First-principles data

compound & symmetry & system & theory & remark & result & observed \\
\hline
Al substituting for Sc at the Σ11 (113)[1-10] symmetric tilt grain boundary in L12 Al3Sc & - & 0.9 at/nm² of solute & DFT-r2SCAN & - & shortest Al-Al distance 2.74 Å; shortest Al-Sc distance 2.80 Å; Bader charge of the Al solute -0.06 e; expansion normal to the boundary, relative to the clean one -0.05 Å & - \\
Cu & Fm$\bar{3}$m & (501) surface, vicinal to (100), no surface reconstruction & RPBE on rescaled PBEsol geometries & not checked against measurements & work function 4.21 eV & Cu (Fm-3m): work function = 4.65 eV (clean metal electrode) \\
Sb(SiMe3)3 adsorbed on hydroxylated α-Al2O3(0001), with 15.3 bridging OH per nm² & - & coverage 0.73 per nm², intact & r2SCAN+rVV10 & - & shortest nonbonded distance from adsorbate Sb to surface H 2.61 Å; largest change in Sb-Si bond length on adsorption -0.017 Å & - \\
InGaZnO$_{4}$ & P2/m & vacancy-vacancy pair (V$_{\mathrm{In}}$–V$_{\mathrm{O}}$), ordered cations, In-site coordination 6 O (2.19 Å mean) and O-site coordination 3 In + 1 Zn (2.12 Å mean), magnetic moment 2 μB at charge +1 and 1 μB at charge 0 & DD-r2SCAN & one charge is never the lowest (negative U) & transition level above valence band (+1/0) 1.09 eV; transition level below conduction band (+1/0) 2.99 eV & - \\
non-crystalline SiO$_{2}$ with 4.1 surface OH groups per square nanometer & - & reaction WF6 → WF5* + F* at a full inhibitor layer of (dimethylamino)trimethylsilane (bound by SiMe3(NMe2) + H* → SiC3H9* + C2H7N; 2.8 per nm²), less one molecule per cell,, surface cell area 1.45 nm², p = 10 Pa & transition-state theory on ωB97M-V//r2SCAN+rVV10 & not checked against measurements; an unconfirmed saddle; one patch of a glass that a learned potential made; the slab has a lower form; with estimated vibrations & log10 of the rate constant of the reaction from the adsorbed state in s⁻¹ (400 °C) 6.7 & - \\
Al(Me-amd)(CH3) adsorbed on Ru(10-11) & - & Me-amd: N,N'-dimethylacetamidinate & RPBE//rev-vdW-DF2 & the same calculation in rev-vdW-DF2 missed its lab check & formation energy (against Al(s), CH4(g), NH3(g) and H2(g)) 3.83 eV & - \\
clean SnO$_{2}$(110) (rutile) & - & ligand transfer O* + SO2Cl2 → O-SO2Cl* + Cl*, which hands Cl to a top Sn atom (originally bonded to 5 O), 1.29 nm^2 surface supercell & rev-vdW-DF2//r2SCAN+rVV10 & not checked against measurements; a higher saddle may lie on the way; sensitive to the slab's thickness; the barrier may be largely the molecule's release from another site & activation barrier (from the adsorbed state) 0.98 eV; transition-state energy (relative to the separated reactants) 0.09 eV; reverse barrier 2.08 eV; overall barrier (largest rise from any state to a later one) 0.98 eV & - \\
cubic diamond (C) & - & iron on a lattice site, spin magnetic moments of 1 and 0 μB in charge states +1 and 0, respectively & DFT-HSE06 & - & transition level above valence band (+1/0) 0.38 eV; transition level below conduction band (+1/0) 4.91 eV & - \\
amorphous multicomponent oxide with In, Ga and Zn cations in a mole ratio of 4:2:3 & - & O atom (bonded to 3 In and 1 Ga; 3.05 Å from the defect) at an O vacancy holding one H (charge +1; as H on metal; the missing O was bonded to 3 In; nearest metals In at 2.0 Å, In at 2.2 Å, In at 2.2 Å, Ga at 3.0 Å and Zn at 3.1 Å) & DFT-r2SCAN & not checked against measurements; a learned potential made the glass; without the cell's charged background, about 0.2 eV higher per unit of positive charge; with the core hole its sign may differ & initial-state O 1s binding-energy shift (relative to its element's mean in the defect-free film) 0.38 eV; initial-state O 1s binding-energy shift (relative to the same atom without the defect) 0.02 eV & - \\
interstitial O in the stack W(110)/amorphous SiO$_{2}$/W(110), with 1.8 additional O/nm² & - & N = 8.8×10¹³ cm⁻², inside the electrode at 3.6 Å from interface 1 & DFT-r2SCAN & one site in one model; not checked against measurements & formation energy at the electrode's Fermi level (against O2 molecules) 0.41 eV & - \\
TaP & I4$_{1}$md & unsupported 1.16-nm-thick nanosheet with (100) faces, made, 7-layer slab & RPBE on rescaled r2SCAN geometries & - & largest atomic magnetic moment 0.20 μB; lowest atomic magnetic moment (negative if opposed to the largest) -0.03 μB; net sum of the atomic magnetic moments (per 28-atom cell) 0.42 μB & - \\
amorphous multicomponent oxide with In, Ga and Zn cations in a mole ratio of 2:1:3 & - & O atom (bonded to 1 Ga and 3 Zn; to 2 Ga and 2 Zn without the defect; 1.98 Å from the defect) at interstitial H (charge +1; as a hydroxyl; nearest metals Zn at 2.3 Å, Zn at 2.4 Å, Ga at 2.5 Å, In at 2.9 Å and In at 2.9 Å) & DFT-r2SCAN & such values missed their lab check; a learned potential made the glass & quadrupole coupling C_Q of ¹⁷O -4.36 MHz; field-gradient asymmetry η 0.50 & - \\
Ru(CO)$_{3}$ + F⁻ channel of DEA to gaseous RuF(CO)$_{3}$ & - & - & CCSD(T)//ωB97X-D3(BJ) & not checked against measurements & thermochemical threshold energy at 0 K 0.83 eV & - \\
gas-phase reaction PH3 + H2O → PH2(OH) + H2 & - & - & r2SCAN-D4//PBE0-D3(BJ) & not checked against measurements & reaction enthalpy at 298 K 30.0 kJ/mol & - \\
c-BN & - & hafnium substitutional on boron, BTE-RTA, T = 300 K, q = +1, n$_{def}$ = 1e20 cm⁻³, carrier-phonon scattering not included & HSE06 (partly with r2SCAN force constants) + T-matrix and Boltzmann transport & the same calculation in r2SCAN missed its lab check on dopants that give free carriers; the defect's scattering is probably a little low; from a small supercell, whose images affect the defect strongly & phonon frequency (below which 50% of the heat is carried) 13 THz; phonon mean free path (below which 50% of the heat is carried) 69 nm & - \\
gaseous GaMe2(nPr) & - & name: dimethyl(propyl)gallium & B2GP-PLYP-D3(BJ)//ωB97X-D3(BJ) & not checked against measurements; the ion is at best metastable & adiabatic electron affinity -0.13 eV; anion vertical detachment energy 0.64 eV & - \\
vacancy-compensated Gd-doped ZrO$_{2}$ in the antipolar Pbca structure, 6.25% Gd on cation sites, 1.56% V_O on O sites & - & in-plane lattice fixed to the polar phase's (001) plane at +3% biaxial strain, most stable orientation of this phase, one Zr$_{30}$Gd$_{2}$O$_{63}$ special quasirandom structure & r2SCAN+rVV10 & not checked against measurements & energy relative to the polar Pca21 film -23.9 meV per formula unit & - \\
aqueous half-reaction [MoO2F4]²⁻ + H⁺ + e⁻ ⇌ [MoOF4(OH)]²⁻ & - & - & ωB97M-V/SMD//B3LYP-D4 with 12 explicit outer waters & the method's mean absolute error on like measurements is 0.19 V & standard reduction potential vs SHE 0.35 V & - \\
interstitial H atom in the vicinity of the a-HfO$_{2}$/a-In$_{3}$GaZn$_{2}$O$_{8}$ interface & - & site in a-HfO$_{2}$ at 1.7 Å from interface no. 1, bound to 1 O in the +1 state and to 1 In plus 1 Zn in the -1 state & DFT-HSE06 & one site in one model & net spin moment (charge state +1) 0.00 μB; length of the H atom's shortest bond, to O (charge state +1) 0.970 Å; intrinsic atomic orbital (IAO) charge of the H atom (charge state +1) 0.38 e & - \\
O interstitial in an amorphous In-Zn mixed oxide (In:Zn = 1:1 by moles of metal) & - & at a site where it rests at charge 0 as a peroxide ion, with O bonded to Zn at 1.97 Å, In at 2.33 Å, In at 2.40 Å, and O bonded to In at 2.17 Å, Zn at 2.35 Å, In at 2.38 Å, Fermi level at the conduction band minimum, against ½O2 & HISS & a learned potential made the glass; not checked against measurements, and a related check on crystals missed; a single hole may be bound too weakly; one site in one model & formation energy (charge -1) 0.38 eV & - \\
polar orthorhombic (Pca21) ZrO2 with Sc on 6.25% of the cation sites and Ta on 6.25% of the cation sites & - & stress-free, one quasi-random Zr28Sc2Ta2O64 cell, uniform polarization reversal with the polar and spacer layers swapping roles & DFT (LDA) & not checked against measurements & energy of the reversed state relative to the start, with the dopants left in place 1.1 meV per formula unit; spontaneous polarization (half the charge switched along c) 56.8 μC/cm² & - \\
amorphous multicomponent oxide with In, Ga and Zn cations in a mole ratio of 10:1:1 & - & O atom (bonded to 4 In; 2.76 Å from the defect) at an O vacancy holding two H (charge 0; as two H on metals; the missing O was bonded to 4 In; nearest metals In at 2.1 Å, In at 2.2 Å, In at 2.3 Å, In at 2.3 Å and In at 3.4 Å) & DFT-r2SCAN & not checked against measurements; a learned potential made the glass; with the core hole its sign may differ & initial-state O 1s binding-energy shift (relative to its element's mean in the defect-free film) 0.25 eV; initial-state O 1s binding-energy shift (relative to the same atom without the defect) -0.03 eV & - \\
14.3 O atoms/nm² at the interface between CsCl-type RhAl(110) and CsCl-type RhAl(110) & - & stack order bottom → top, close-packed rows ∥ & RPBE & the same calculation in r2SCAN missed its lab check; an idealized interface; the parted faces rebuild & work of separation (at the weakest cut) 1.02 J/m² & - \\
MoF6 adsorbed on bare Ge(100), with buckled dimers (p(2×2)) & - & coverage 0.78 per nm², intact & r2SCAN+rVV10 & partly dissociated, with a bond stretched by over 18%; the gap nearly closes, so it's sensitive to the cell and method & net Bader charge on the adsorbate -1.25 e; vacuum level shift on adsorption 0.88 eV; magnitude of the adsorbate's Hirshfeld spin moment 1.54 μB & - \\